DFT results

We ran r2SCAN+rVV10 on bis(ethylcyclopentadienyl)ruthenium adsorbed on Cu2O(100) with bridging OH at an areal density of 5.6/nm², standing in for copper's native oxide (surface cell area 1.43 nm²) (remark: not checked against measurements) and found that its molecular E_ads, negative for exothermic adsorption is -1.11 eV.